Calculated properties

## CaPdPb (P-62m), Au substituting for Pd (next to 3 Ca and 6 Pb), 16.7% Au
DFT-PBEsol results
DOS within ~0.4 eV of E_F: 0.456 states/eV per atom

## MgBi, (11-20) film, about 9 Å thick, with Cd for the outermost Mg
DFT-PBE results
electron work function: 3.8 eV

## monoclinic SrBi2O4 (C2/m, #12)
PBE+D3(BJ) results
volume: 18 Å³/atom

## tetragonal Sc2InN3 (I4/mmm, #139), neutral O in an interstitial position, simulation box of 30 atoms
DFT (LDA) results
theoretical maximum gap around the Fermi energy: 0.987 eV
theoretical energy gap between occupied and unoccupied states: 0.987 eV

## α-cristobalite SiO2 (P43212), (100) surface, 7.6 Å film
DFT-PBE results
valence band maximum below the vacuum level: 8.0 eV
measured: SiO2 (amorphous): ionisation energy = 9.4 eV

## GeSi11 (P3m1), neutral Si vacancy (site 3 of 11), 48-atom cell, Si-rich
PW91 results
remark: doubtful: it includes the strain energy of another functional's geometry
energy of formation: 3.1 eV

## monoclinic HfWN2O2 (Pc, #7)
DFT-PBEsol results
remark: doubtful
hole effective mass (harmonic mean over directions): 1.302 m_0

## tetragonal BaFe2PAs (I4mm, #107), K replacing Ba, 1 of 5 replaced
PET-OMAD-S (machine-learned potential) results
ΔE_sub: 1.5 eV

## trigonal ordered CdS0.5Se0.5 (P3m1, #156), Ag replacing Cd (site 2 of 6), with 5.56% silver
DFT-r2SCAN results
remark: doubtful: the moment doesn't fit the electron count, so bands are partly filled on this k-mesh
total spin magnetic moment of the cell: 0.555 μB
largest atomic spin magnetic moment: 0.090 μB

## rhombohedral Sc2O3(11-20) surface (R-3, #148), thickness t = 10.7 Å
DFT-PBEsol results
mean nearest-neighbour (NN) spacing: 2.024 Å
slab thickness d between the centres of the outermost atoms: 9.646 Å
shortest interatomic distance: 1.922 Å

## SbGaSe2S, two-dimensional (2D) nanosheet
DFT-PBEsol results
electron band mass: 0.33 m_0

## monoclinic Ag2As2S3Te2Se (Cm, #8)
DFT-r2SCAN results
remark: doubtful: it includes the strain energy of another functional's geometry
ΔH_f: 0.0 eV atom⁻¹

## monoclinic Mg5ZnO6(100) surface (C2/m, #12), thickness t = 12.7 Å
DFT-PBEsol results
E_surf: 1.0 J m-2

## diamond-cubic Sn
DFT (LDA) results
remark: doubtful
DOS within ~0.2 eV of E_F: 0.067 states/eV per atom

## monoclinic ordered Ge0.5Sn2.5N4 (Pm, #6)
DFT-PBEsol results
remark: doubtful: the gap is so narrow that the bands may be inverted
hole effective mass (harmonic mean over directions): 2.151 m_0

## B35 FeGe, neutral C in an interstitial position, 36-atom simulation cell, Ge-rich chemical potentials
DFT-PBE results
remark: doubtful
energy of formation: 2.5 eV

## AgAl6 (C2/m), Pb substituting for Al (next to 2 Ag and 10 Al), 4.17% Pb
DFT-PBEsol results
a: 9.208 Å
length of lattice vector b: 4.080 Å
unit cell dimension c: 6.371 Å
avg. dopant–NN distance (12 neighbors): 3.010 Å
volume change per atom: 3.500 %

## tetragonal Ti4Nb3Al9 (P4/mmm, #123)
DFT-r2SCAN results
DOS within ~0.4 eV of E_F: 0.581 states/eV per atom

## trigonal ordered Si0.5Ge0.25Sn0.25 (P3m1, #156), neutral Si-on-Ge antisite defect, 36-atom supercell, referenced to the pure elements
DFT (LDA) results
remark: doubtful: it includes the strain energy of another functional's geometry
energy of formation: 0.1 eV

## GaAlO3, (100) slab, around 12 Å in thickness, indices relative to the ordered structure's axes
DFT-PBEsol results
theoretical direct gap E_g,dir: 3.119 eV

## monoclinic AlInPAs (Pm, #6)
DFT-PBEsol results
ΔH_f: -0.3 eV atom⁻¹

## trigonal NbWS3Se (P3m1, #156), Cr replacing Nb, 1 of 4 replaced
PBE+D3(BJ) results
ΔE_sub: 0.9 eV

## trigonal HfSnSSe3 (P3m1, #156), Br replacing S, 1 of 4 replaced
PET-OMat-S+D3(BJ) (machine-learned potential) results
ΔE_sub: -0.2 eV

## CuPt-ordered InGaP2 (R3m), (11-20) surface, 4.1 Å film
DFT (LDA) results
remark: doubtful: it includes the strain energy of another functional's geometry
E_surf: 0.7 J m-2

## Cs2HF (R-3m), (11-20) surface, 8.8 Å film
HSE06@PBE results
theoretical energy gap: 3.1 eV

## rhombohedral Al2NP(11-20) surface (R3m, #160), thickness t = 8.6 Å
DFT-PBEsol results
E_surf: 0.5 J m-2

## NiAs-type NiBi (P63/mmc), (10-10) surface, 14.5 Å film
DFT-PBE results
DOS within ~0.2 eV of E_F: 0.795 states/eV per atom

## Ba2TiSnO6 (P4/mmm)
MACE-MPA-0 (machine-learned potential) results
ΔH_f: -2.8 eV atom⁻¹

## InTe (P63/mmc), sheet, 2 layers
PBE+D3 results
valence band maximum below the vacuum level: 5.0 eV

## orthorhombic SnPbZrTiO6 (Pmm2, #25)
SevenNet-0 (machine-learned potential) results
highest Gamma-point phonon wavenumber of the calculated cell: 762.0 1/cm

## TiWO5 (Pmn21), (100) surface, 5.7 Å film
DFT-PBE results
conduction band minimum below the vacuum level: 5.2 eV

## W3MoSi8 (P2/m), neutral W vacancy (site 1 of 2), 24-atom cell, from the pure elements
DFT-PBEsol results
energy of formation: 3.3 eV